Simulation summary

## orthorhombic SnHgTi₂ (Pmmm)
PET-OMat-S (machine-learned potential) results
enthalpy of formation: -0.15 eV/atom

## TaNbO3 (Cm)
PBE results
remark: doubtful: it includes the strain energy of another functional's geometry
enthalpy of formation: -2.22 eV/atom

## In3Ga3Al4Sb10 (Pm)
PBE+D3 results
remark: doubtful: it includes the strain energy of another functional's geometry
enthalpy of formation: -0.14 eV/atom

## hexagonal AgCo (P6₃/mmc)
PBEsol results
enthalpy of formation: 0.45 eV/atom

## Fe5Co4Ni (P4/mmm)
PBE+D2 results
remark: doubtful: it includes the strain energy of another functional's geometry
enthalpy of formation: -0.01 eV/atom

## orthorhombic PbTiSrBaO₆ (Pmm2)
revPBE results
remark: doubtful: it includes the strain energy of another functional's geometry
enthalpy of formation: -2.20 eV/atom

## rhombohedral NbTi₄N₅ (R3̄m)
PBE results
enthalpy of formation: -1.60 eV/atom

## orthorhombic Nb₂TaN₃ (Amm2)
MACE-MPA-0 (machine-learned potential) results
enthalpy of formation: -1.09 eV/atom

## orthorhombic MoWTa₂ (Immm)
SevenNet-0 (machine-learned potential) results
enthalpy of formation: -0.17 eV/atom

## Sn2GeSi3N8 (Pm)
PW91 results
enthalpy of formation: -0.40 eV/atom

## rhombohedral Ti₂CdMgO₆ (R3)
PBEsol results
enthalpy of formation: -2.68 eV/atom

## monoclinic GeSiO₄ (Cc)
PBE results
enthalpy of formation: -2.18 eV/atom